Calculated properties

## trigonal Ta2Fe (space group P-3m1)
r2SCAN meta-GGA results
remark: With all its spins parallel, the crystal lies 11 meV per spin above this order in r2SCAN, which is far more than in the model. So its spins don't follow the model, and none of these values can be relied on
Θ_CW: 524 K